compound	space group	system	method	remark	average electron effective mass [m0]
CdMg₄ZnSe₆	P3m1	-	DFT-LDA	-	0.14
Li3N	P6/mmm	-	r²SCAN+D3(BJ)	-	0.34
ordered InSe₀.₇₅S₀.₂₅	Pm	2D slab, 1 layer	r²SCAN+rVV10	-	0.21
ordered Mg₀.₅Zn₀.₅F₂	Cmmm	-	GLLB-SC	-	0.60
ordered W₀.₅Mo₀.₅Se₀.₅Te₁.₅	P2₁/m	-	rev-vdW-DF2	doubtful	0.53
ordered Mg₀.₂₅Zn₀.₇₅SiN₂	P1	-	DFT (PBEsol)	-	0.34
Rb₂CdI₂Cl₂	I4/mmm	-	DFT (PBEsol)	-	0.42
CsKAgSbCl₆	F4̄3m	-	PBEsol+D3	-	0.35
ordered Zn₀.₂₅Cd₀.₇₅SeO₃	P1̄	-	DFT-LDA	-	0.55
Al₂B₂P₃N	P6̄m2	-	rVV10	-	0.28
SnCSi₂₂	P1	-	DFT (PBE)	doubtful	0.29
ordered Ga₀.₂Al₀.₈P₀.₄Sb₀.₆	R3m	-	PBE+D3	doubtful	0.24